According to DFT-PBEsol, FrCdICl2 (space group P4/mmm) (remark: doubtful: the cell and its end members may not have kept one structure) has a ΔE_mix vs. Pm-3m FrCdCl3 and Pm-3m FrCdI3 of 36.96 meV atom⁻¹.